| crystal | space group | system | method | remark | result | measured |
|---|---|---|---|---|---|---|
| CaMg2P2 | P-3m1 | - | PBE | - | theoretical density 2.30 g/cm3; energy relative to competing phases -145 meV atom⁻¹; E_coh per atom 3.36 eV per atom | - |
| chalcopyrite AgAlS2 | I-42d | - | G0W0 from r²SCAN | - | theoretical minimum direct gap minus fundamental gap from G0W0, excluding exciton binding 0.00 eV | - |
| alpha-MnF4 | - | species: F2, floor: F2 1.2 | r2SCAN | - | ΔE for F2 release 2.99 eV per molecule; mass loss as F2 in the first decomposition step 14.5 % | - |
| thallium lead bromide Tl2PbBr4 | Pbam | - | r²SCAN+rVV10 | - | theoretical band gap Eg 2.9 eV | - |
| sodium titanium oxide Na2Ti3O6 | C2/m | - | r2SCAN | the magnetic order is undecided | maximum on-site magnetic moment 0.48 μB; μ0M 0.00 T; Fermi-level spin polarization magnitude 0.0 %; energy gain of the FM state over the most stable alternative spin configuration -1 meV per magnetic atom | - |
| ReVBr2Cl4 | C2/m | - | r²SCAN+U | - | ΔEf -1.0 eV per atom | - |
| mercury oxide HgO | Cmcm | - | r²SCAN+rVV10 | - | theoretical density 11.01 g/cm3; energy relative to competing phases 56 meV atom⁻¹; E_coh per atom 2.19 eV per atom | HgO (orthorhombic, Pnma): density = 11.23 g/cm³; HgO (rhombic, Pnma): cohesive energy = 2.0619 eV per atom (0 K) |
| manganese cobalt boride MnCoB | Pnma | - | r2SCAN | - | theoretical density 7.25 g/cm3; energy relative to competing phases 56 meV atom⁻¹; E_coh per atom 5.04 eV per atom; density of states at the Fermi energy 0.48 per eV per atom | - |